First-principles data

Crystal  Functional  off-diagonal fraction κOD/κL at 300 K (BTE, r2SCAN) [%]  max-to-min anisotropy ratio of the phonon thermal conductivity at 300 K from r²SCAN BTE calculations  Lowest principal lattice thermal conductivity at 300 K from the phonon Boltzmann equation with r2SCAN force constants [W/(m K)]  Average phonon linewidth-to-frequency ratio at 300 K from the Boltzmann transport equation with r2SCAN [%]  Isotropically averaged lattice contribution to the thermal conductivity at 300 K (vdW-corrected r2SCAN) [W/(m K)]
B3 magnesium telluride  Boltzmann equation in r2SCAN+rVV10  0.73  1.00  15.24  0.83  15.2